Computed values

Ta2ZnAl [Amm2], +2% biaxial strain in the (001) plane by r²SCAN → mean density of states in a window of roughly ±0.2 eV centred on E_F 0.431 states/eV per atom, Fermi-surface average of v_F 4.202 10⁵ m/s, E_strain 13.38 meV/atom, avg. in-plane stress (+ = tension) 6.450 GPa
In₂Ni₄ScLa [P6̄m2], at the lattice parameters of LaYNi₄In₂ by r²SCAN → mean density of states in a window of roughly ±0.2 eV centred on E_F 0.651 states/eV per atom
PtIn4 [Pm-3m], on the lattice of CoIn4 by r²SCAN-L → mean density of states in a window of roughly ±0.2 eV centred on E_F 0.455 states/eV per atom
W₃Ta [Immm], biaxially strained by -1% in the (001) plane by HISS → mean density of states in a window of roughly ±0.2 eV centred on E_F 0.293 states/eV per atom, Fermi-surface average of v_F 8.257 10⁵ m/s, E_strain 5.285 meV/atom, avg. in-plane stress (+ = tension) -5.098 GPa